First-principles data

Within PET-OMat-S (machine-learned potential), Ti₂NbN₃ (P3̄m1, no. 164) is found to have a softest optical mode frequency at q = 0 (negative if unstable) of 129.6 cm^-1. ordered In₀.₅Al₀.₅P₀.₅As₀.₅ (R3m, no. 160) ([11̄00]–[0001] shear strain: +6.75%) was studied in PBE, where its softest optical mode frequency at q = 0 (negative if unstable) equals 67.32 cm^-1. ordered InGa₀.₅Al₀.₅O₃ (P6̄m2, no. 187) ((0001)-plane biaxial strain: +1%) was studied in MACE-MPA-0 (machine-learned potential), where its softest optical mode frequency at q = 0 (negative if unstable) equals 86.81 cm^-1. ScInN2 (R-3m) (-1.2% biaxial strain in the (0001) plane) was studied in PET-OMat-S (machine-learned potential), where its softest optical mode frequency at q = 0 (negative if unstable) equals 134.6 cm^-1. Within PBEsol, ordered Cd₀.₅Zn₀.₅Se (R3m, no. 160) is found to have a softest optical mode frequency at q = 0 (negative if unstable) of 40.73 cm^-1. Within SevenNet-0 (machine-learned potential), LiAu6Cd (P4/mmm) is found to have a softest optical mode frequency at q = 0 (negative if unstable) of 32.80 cm^-1. Within PBE+D3, Ge2CO2 (I-4m2) (+1% biaxial strain in the (001) plane, other dimensions held) is found to have a softest optical mode frequency at q = 0 (negative if unstable) of 167.7 cm^-1. Ba4HfSnNb2O12 (P4/mmm) was studied in MACE-MPA-0 (machine-learned potential), where its softest optical mode frequency at q = 0 (negative if unstable) equals 72.23 cm^-1.